Crystal, Case, Functional, Remark, Result
"Cu (111), bare", "reaction Hf(NMe2)4 → C8H23HfN4* + H* (by C-H scission; Hf(NMe2)4 = tetrakis(dimethylamido)hafnium) at a full inhibitor layer of HCOOH (bound by HCOOH → CHO2* + ½ H2; 6.7 per nm²), less one molecule per cell,, 1.48 nm² supercell", rev-vdW-DF2//r²SCAN+rVV10, "not checked against measurements; an unconfirmed saddle; the inhibitors move aside, over an unknown barrier", transition-state energy relative to the separated reactants -1.02 eV; transition-state energy relative to the adsorbed state 0.34 eV
"OH-covered Cu2O(100) (5.6 bridging OH per nm²), a model for native Cu oxide", "reaction O-H* + HfCl4 → O-HfCl3* + HCl at a full inhibitor layer of butanethiol (bound by BuSH + OH* → C4H9S* + H2O; 5.6 per nm²), less one molecule per cell,, 1.43 nm² supercell", HSE06-D3(BJ)//r²SCAN+rVV10, not checked against measurements, "transition-state energy relative to the separated reactants 0.35 eV; transition-state energy relative to the adsorbed state 0.84 eV; inhibitor-induced shift in transition-state energy (inhibited minus uninhibited surface, each at its best site) 1.28 eV; E(adsorbed products) − E(separated reactants) 0.30 eV; overall reaction energy, separated reactants to separated products 0.18 eV"
"Ru (0001), bare", "reaction Ru(tmm)(CO)3 → C7H5O3Ru* + H* (by C-H scission; Ru(tmm)(CO)3 = tricarbonyl(trimethylenemethane)ruthenium) at a full inhibitor layer of thiophene (bound by thiophene → C4H4S*; 2.5 per nm²), 1.57 nm² supercell", rev-vdW-DF2//r²SCAN+rVV10, not checked against measurements, "transition-state energy relative to the separated reactants 0.50 eV; transition-state energy relative to the adsorbed state 1.20 eV; inhibitor-induced shift in transition-state energy (inhibited minus uninhibited surface, each at its best site) 3.53 eV; E(adsorbed products) − E(separated reactants) 0.10 eV"
"hydrogenated amorphous silicon, with 10% H (modelled as H12Si108)", "reaction Si-H + H2O → Si-OH + H2 of one molecule with one Si-H bond, at one 1.5 Å bond picked as typical, with the attacked Si bonded to 2 H and 2 Si, and the leaving H to 1 Si", PBE0-D3(BJ) on r²SCAN+rVV10 geometries, "barely checked against measurements; a learned potential made the glass; some cells of the glass have a lower form; probably about 0.2 eV too low, to judge by coupled cluster on molecules", ETS (vs. free gas + empty glass) 1.39 eV
clean TiN (100) facet, "reaction Si2Cl6 → SiCl3* + SiCl3*, 1.16 nm² supercell", r²SCAN+rVV10, this method missed its lab check on barriers, transition-state energy relative to the separated reactants -2.48 eV
a-HfO2 with an OH site density of 6.7 sites/nm², "reaction O-H* + Hf(OtBu)4 → O-Hf(OtBu)3* + tBuOH (Hf(OtBu)4 = tetrakis(tert-butoxo)hafnium) at a full inhibitor layer of aniline (bound by aniline + OH* → C6H6N* + H2O; 4.2 per nm²), less one molecule per cell,, 1.19 nm² supercell", optB88-vdW//r²SCAN+rVV10, "not checked against measurements; a surface atom is drawn up, over an unknown barrier; an unconfirmed saddle; one patch of a glass that a learned potential made", "transition-state energy relative to the separated reactants -0.09 eV; inhibitor-induced shift in transition-state energy (inhibited minus uninhibited surface, each at its best site) 1.96 eV"
"amorphous Si3N4, surface groups: 4.3 NH2/nm² + 4.3 NH/nm²", "reaction N-H* + Ru(EtCp)(dmpd) → N-Ru(EtCp)* + Hdmpd (Ru(EtCp)(dmpd) = (2,4-dimethylpentadienyl)(ethylcyclopentadienyl)ruthenium) at a full inhibitor layer of acetic acid (bound by AcOH + NH2* → C2H3O2* + NH3; 4.3 per nm²), less one molecule per cell,, 1.16 nm² supercell", optB88-vdW//r²SCAN+rVV10, "not checked against measurements; from a constrained structure, not a true saddle; its edge-sharing tetrahedra may be unusually reactive; one patch of a glass that a learned potential made; the slab has a lower form", "transition-state energy relative to the separated reactants 1.86 eV; transition-state energy relative to the adsorbed state 3.12 eV; inhibitor-induced shift in transition-state energy (inhibited minus uninhibited surface, each at its best site) 1.80 eV"
"Mo (110), bare", "reaction [C4H10O3P]* + Ru(tmm)(CO)3 → [C4H10O3P]Ru(tmm)(CO)2* + CO (Ru(tmm)(CO)3 = tricarbonyl(trimethylenemethane)ruthenium) at a full inhibitor layer of butylphosphonic acid (bound by BuPO3H2 → PC4H10O3* + ½ H2; 5.9 per nm²), 1.54 nm² supercell", optB88-vdW//r²SCAN+rVV10, "not checked against measurements; from a constrained structure, not a true saddle", transition-state energy relative to the separated reactants 7.03 eV; transition-state energy relative to the adsorbed state 7.47 eV
Si22C22O33H66 supercell representing low-k OSG (SiCOH) with one terminal methyl per Si, "reaction Si-CH3 + H2O → Si-OH + CH4 of one molecule with one Si-CH3 bond, minimum over the sampled bonds of this type", r²SCAN+rVV10, "barely checked against measurements; the glass is a bond-switching model; probably about 0.2 eV too low, to judge by coupled cluster on molecules", ETS (vs. free gas + empty glass) 1.48 eV
a-SiO2 with an OH site density of 4.1 sites/nm², "reaction O-H* + AlMe2(OiPr) → O-AlMe(OiPr)* + CH4 (AlMe2(OiPr) = isopropoxodimethylaluminium) at a full inhibitor layer of bis(dimethylamino)dimethylsilane (bound by SiMe2(NMe2)2 + H* → SiC4H12N* + C2H7N; 2.1 per nm²), less one molecule per cell,, 1.45 nm² supercell", r²SCAN+rVV10, not checked against measurements; one patch of a glass that a learned potential made; the reference layer relaxed to a lower form; the slab has a lower form, "transition-state energy relative to the separated reactants -0.46 eV; transition-state energy relative to the adsorbed state 1.16 eV; inhibitor-induced shift in transition-state energy (inhibited minus uninhibited surface, each at its best site) 0.76 eV; E(adsorbed products) − E(separated reactants) -1.91 eV; overall reaction energy, separated reactants to separated products -1.78 eV"
a-Al2O3 with an OH site density of 7.2 sites/nm², "reaction WF6 → WF5* + F* at a full inhibitor layer of acetic acid (bound by AcOH + OH* → C2H3O2* + H2O; 5.4 per nm²), less one molecule per cell,, 1.11 nm² supercell", optB88-vdW//r²SCAN+rVV10, "not checked against measurements; a higher saddle may lie on the way; a surface atom is drawn up, over an unknown barrier; one patch of a glass that a learned potential made; the reference layer relaxed to a lower form; the slab has a lower form; the top may be a constrained point on the way into the layer", "transition-state energy relative to the separated reactants 2.03 eV; inhibitor-induced shift in transition-state energy (inhibited minus uninhibited surface, each at its best site) 3.32 eV"
bare W(110), "reaction MoCl5 → MoCl4* + Cl* at a full inhibitor layer of trimethoxy(phenyl)silane (bound by SiPh(OMe)3 → SiC9H13O3* + ½ H2; 1.3 per nm²), less one molecule per cell,, 1.48 nm² cell", r²SCAN+rVV10, not checked against measurements; an unconfirmed saddle, "transition-state energy relative to the separated reactants -6.76 eV; transition-state energy relative to the adsorbed state 0.14 eV; inhibitor-induced shift in transition-state energy (inhibited minus uninhibited surface, each at its best site) 0.00 eV"
P-doped amorphous SiO2 (PSG) with eight Si atoms for every P atom (simulation cell Si32P4O74), "reaction P-O + HF → P-F + H-O of one molecule with one P-O bond, one bond selected for low ETS, r = 1.58 Å, CN(attacked P) = 4 O, CN(leaving O) = 2 P, θ(P–O–P) = 132°", r²SCAN on r²SCAN+rVV10 geometries, "barely checked against measurements; the glass is a bond-switching model; other bonds change too; probably about 0.2 eV too low, to judge by coupled cluster on molecules; the highest of 3 saddles; the H passes by way of another atom; a higher saddle may lie on the way", ETS (vs. free gas + empty glass) 0.51 eV
hydrogenated amorphous silicon carbonitride (SiCN:H) with 21% H (modelled as Si46N32C26H28), "reaction Si-C + H2O → Si-OH + H-C of one molecule with one Si-C bond, at one 1.92 Å bond picked as typical, with the attacked Si bonded to 1 H, 1 N and 2 C, and the leaving C to 4 Si at angles of 97°, 111° and 119° to the bond", r²SCAN on r²SCAN+rVV10 geometries, "barely checked against measurements; the glass is a bond-switching model; this glass's gap and easiest reactions may be those of defects; probably about 0.2 eV too low, to judge by coupled cluster on molecules", ETS (vs. free gas + empty glass) 1.31 eV; barrier to reaction from the molecule's energetically most favourable state beside the bond 1.62 eV
"amorphous SiBCN (hydrogen content 8 at.%, cell composition Si28B24N54C8H10)", "reaction Si-C + NH3 → Si-NH2 + H-C of one molecule with one Si-C bond, minimum over the sampled bonds of this type", r²SCAN on r²SCAN+rVV10 geometries, "barely checked against measurements; the glass is a bond-switching model; this glass's gap and easiest reactions may be those of defects; probably about 0.2 eV too low, to judge by coupled cluster on molecules; the attacked bond doesn't fully break", ETS (vs. free gas + empty glass) -0.20 eV
"hydroxylated ZnO (wurtzite) (0001), 5.6 bridging OH/nm^2", "reaction OH* + aniline → NHPh* + H2O (surface group's replacement), 1.08 nm² surface cell", rev-vdW-DF2//r²SCAN+rVV10, not checked against measurements; the polar slab has an unscreened field; the product isn't quite the equation's, transition-state energy relative to the separated reactants -1.11 eV; ΔE‡_rev (adsorbed products) 0.01 eV